Ta2MoN3 (R32); DFT (PBEsol); volume 10.4 Å3/atom
MgZn3O4 (Pm-3m, #221); DFT (PBE); Voigt–Reuss–Hill shear modulus 74.27 GPa; aggregate Young's modulus Y (VRH) 193.3 GPa; maximum zone-centre vibrational frequency of the computational cell 456.2 cm^-1; ΔH_mix relative to ZnO (Fm-3m) and MgO (Fm-3m) -4.056 meV/atom; Poisson's ratio νH in the Hill approximation 0.301; aggregate compressional wave velocity VP 6.675 km/s
Hg3S2Te (P3m1, #156), (11-20) facet, 8.8 Å thin film; hybrid DFT (HSE06); conduction band minimum below the vacuum level 4.32 eV
L10-ordered MnGa, (110) facet, 9.6 Å thin film; DFT (PBE); WF 4.53 eV